{"compound": "elementary step SiH₄* → SiH₃* + H* on the Ni-terminated (100) surface of δ-Ni₂Si (axes b < a < c)", "method": "r²SCAN+rVV10//rev-vdW-DF2", "remark": "the same calculation in rev-vdW-DF2 missed its lab check", "forward activation barrier from the adsorbed reactant [eV]": 0.15, "E_a,app (from the gas-phase reactant) [eV]": -1.86}